Computed values

HSE06 run on monoclinic HfO2 (space group P2_1/c, No. 14), Ca_Hf–Nb_Hf finished: spin magnetic moment in the -1 charge state = 0 Bohr magnetons, spin magnetic moment in the -2 charge state = 1 Bohr magnetons, spin magnetic moment in the -3 charge state = 2 Bohr magnetons